Formula  Space group  Case  Theory  Remark  Result
substitutional Cl on the O site in amorphous Ga-Zn-O (Ga:Zn = 5:1)  -  at an O site originally bonded to Ga at 1.84 Å, Ga at 1.92 Å, Ga at 1.96 Å  HISS  a learned potential made the glass; not checked against measurements; one site in one model; one of its charges may have a lower form  (+/-) charge transition level below the CBM -0.14 eV
non-crystalline In–Ga–Zn oxide with [In]:[Ga]:[Zn] = 2:3:1  -  Ga atom (with a share of the trapped electrons; neighbours O at 1.86, 1.90 and 1.91 Å; nearest metal In at 2.61 Å; 1.95 Å from the defect) at an O vacancy with one H 4.2 Å away (charge -1; as H on metal; the missing O was bonded to 2 In and 2 Ga; the metals nearest to the vacant site are In at 1.6 Å, Zn at 1.8 Å, Ga at 1.9 Å, Ga at 3.1 Å and Ga at 3.6 Å)  r2SCAN  a learned potential made the glass; it may ionize in a larger cell; metals trap two of the electrons, and in HSE06 such forms are almost never as stable as charge +1  sphere-projected s population difference for the same atom (defective minus defect-free) 0.09
the reaction HCl* → Cl* + H* on Si-terminated NiSi2(111) precovered with 10.4 Si per nm²  -  1.15 nm² cell  rev-vdW-DF2  this method missed its lab check on clean surfaces' barriers  reaction barrier measured from the adsorbed reactant 0.08 eV; reverse activation barrier from the separately adsorbed products 1.69 eV; transition-state energy relative to the gas-phase reactant -0.33 eV; change in transition-state energy from the clean surface, with both energies relative to the gas -0.38 eV
gas-phase dissociation WCp(CO) → WCp + CO  -  -  CCSD(T)//ωB97X-D3(BJ)  not checked against measurements; a ground state's spin is unsure; a structure keeps a stray imaginary mode  BDE at 0 K 2.19 eV
Zn and Ge co-doped wurtzite GaN (25% and 25% of cation sites, respectively)  -  stress-free, one quasi-random Ga24Zn12Ge12N48 cell  HSE06  the same calculation in r2SCAN+rVV10 missed its lab check  ion-clamped dielectric constant perpendicular to c 5.27; high-frequency dielectric constant parallel to the c axis 5.42
borophosphosilicate glass with three B and two P to 14 Si (modelled as Si28B6P4O75)  -  reaction B-O + H2S → B-SH + H-O of one molecule with one B-O bond, at one 1.38 Å bond picked as typical, with the attacked B bonded to 3 O, and the leaving O to 1 B and 1 P at an angle of 142° to the bond  r2SCAN on r2SCAN+rVV10 geometries  barely checked against measurements; the glass is a bond-switching model; probably about 0.2 eV too low, to judge by coupled cluster on molecules  barrier height ΔE‡ relative to the infinitely separated molecule and glass 2.13 eV; barrier height from the molecule's lowest-energy configuration adjacent to the bond 1.94 eV
amorphous gallium zinc oxide with an atomic Ga:Zn ratio of 1:2  -  O atom (neighbours Ga at 1.85 Å (which has 4 O), Ga at 1.90 Å (4 O), Zn at 1.94 Å (4 O); 2.88 Å from the defect) at an O vacancy (charge +2; the missing O was bonded to 1 Ga and 3 Zn; nearest metals Zn at 2.1 Å, Ga at 2.3 Å, Zn at 2.5 Å, Zn at 2.7 Å and Zn at 2.9 Å)  r2SCAN with a full core hole  such values missed their lab check; a learned potential made the glass; includes a lasting rearrangement of the glass  ΔE_onset (O K-edge XAS, relative to the same atom without the defect) 0.14 eV; shift in the center of gravity of the O K-edge absorption relative to the same atom without the defect -0.14 eV
c-boron nitride  -  point defect Cr_{B}, charge -2, spin 5/2, about Td symmetry, nucleus: N with 4 B at 1.53 to 1.58 Å, 4.0 Å from the atom with the most spin, mean of 12 alike  HSE06  -  site-projected net spin of p character (PAW sphere) 0.005 electrons
zinc monoxide  P6_3mc, no. 186  wurtzite structure, under a constant hydrostatic pressure of 8 GPa, in tension along [2-1-10], other stresses relaxed, stress and strain counted from the hydrostatic state  r2SCAN  -  true tensile stress at 13.1% strain 9.96 GPa; true tensile stress at 13.8% strain 10.0 GPa; true tensile stress at 15% strain 9.82 GPa; true tensile stress at 17.5% strain 7.21 GPa
intergranular diffusion of B along the Σ13 (510)[001] symmetric tilt grain boundary of bcc Mo  -  -  r2SCAN  this method missed its lab check  segregation energy from the energetically most favorable site in bulk molybdenum (negative if exothermic) -3.96 eV
SiH2Cl(ads) on NbSi2(10-12) with Si termination and a precoverage of 13.7 Si/nm²  -  1.53 nm² cell  rev-vdW-DF2  the surface itself rearranges; the layer has a lower arrangement that the search missed  net atoms-in-molecules (AIM) charge of the adsorbate -0.09 e; adsorption-induced work function change 0.18 eV; highest harmonic wavenumber of the adsorbate 2156 cm^-1
Aurivillius-phase strontium bismuth tantalum oxide  Cmc2_1, no. 36  point defect Na_{Sr}, in the growth that favours it most, with chemical potentials relative to the elements of -2.58 eV for Na and -6.09 eV for Sr  r2SCAN with HSE06 band edges  not checked against measurements  formation energy at the VBM for charge state +1 1.06 eV; formation energy at the VBM for charge state -1 2.13 eV; midgap formation energy 0.25 eV
amorphous In-Ga-Zn oxide (In:Ga:Zn = 5:1:3)  -  metal atom (of those within 4 Å) whose 1s level changes most at an O vacancy (charge +2)  r2SCAN  such values missed their lab check; a learned potential made the glass; most sites include a lasting rearrangement of the glass  magnitude of the ⁶⁷Zn quadrupole coupling constant C_Q, averaged over 13 sites where the metal is Zn 37.0 MHz; smallest magnitude of C_Q = e²qQ/h for ⁶⁷Zn among 13 sites where the species is Zn 13.3 MHz; largest absolute ⁶⁷Zn NQCC (C_Q) of 13 sites with Zn in that position 56.2 MHz; ⁶⁷Zn C_Q magnitude std. dev. (1σ, 13 Zn sites) 15.9 MHz; size of the quadrupole coupling C_Q of ⁶⁷Zn, mean over the 6 sites where it's bonded to 3 O 50.8 MHz; size of the quadrupole coupling C_Q of ⁶⁷Zn, mean over the 6 sites where it's bonded to 4 O 25.6 MHz
hafnon (hafnium(IV) silicate)  -  point defect Sc_{Hf}, charge 0, spin 1/2, about C1 symmetry, nucleus: Hf with 8 O at 2.07 to 2.30 Å, 2.16 Å from the atom with the most spin  r2SCAN on HSE06 geometries  a lower, rearranged state exists  integrated spin magnetization in the atom's Voronoi volume -0.011 electrons
the reaction AlH(CH3)2* → Al(CH3)2* + H* on Al-terminated Al3Ti(110) precovered with 3.6 N(CH3)2 per nm²  -  1.4 nm² cell  rev-vdW-DF2  this method missed its lab check on clean surfaces' barriers; the layer rearranges into a higher form than its reference, and a lower one may exist; any barrier to entering the layer is left out; only an estimate, as no saddle converged  transition-state energy relative to the gas-phase reactant -1.14 eV
tellurantimony (diantimony tritelluride)  -  point defect Ca_{Sb}, with the pure elements as reservoirs  rev-vdW-DF2 with HSE06 band edges  an unsure finite-size correction; not checked against measurements  midgap formation energy -2.94 eV; favoured charge state with the Fermi energy at the middle of the band gap -1 e